First-principles data

orthorhombic Na₄CuAgSb₂ [Amm2] | HSE06 hybrid DFT | computed smallest valence-to-conduction band separation at the same k-point: 1.21 eV
SrCdBiH [P-3m1] | DFT (PBEsol) | direction-averaged CLTE (PBEsol, full QHA, T = 300 K): 23.7 ppm/K | PBEsol percentage of the other modes' thermal expansion cancelled at room temperature by phonons that stiffen on expansion: 0.0 %
triclinic Rb₂TeI₂Cl₄ [P1̄] | r2SCAN meta-GGA | ε∞: 3.87
BaZn2(PO4)2 [P21/c] | r2SCAN meta-GGA (remark: without LO-TO splitting) | highest Γ-point phonon frequency: 1125 cm-1